[r²SCAN] oxygen vacancy in amorphous indium–gallium–zinc oxide (In:Ga:Zn atomic ratio 3:2:1), mean over O sites bonded to 2 In + 2 Ga (remark: a learned potential made the glass; not checked against measurements): energy referenced to the average over O sites, charge +2 = -0.05 eV
[r²SCAN] Al (space group Fm-3m), cleavage through a sheet of Ir on Al sites in the (111) plane, 3.63 Ir per nm² or 1 per 4 primitive cells of the plane, neutral cell, cut between atomic planes 2.30 Å apart, with Ir on the relaxed surface after cleaving: vacuum work function (of the face with Ir) = 4.28 eV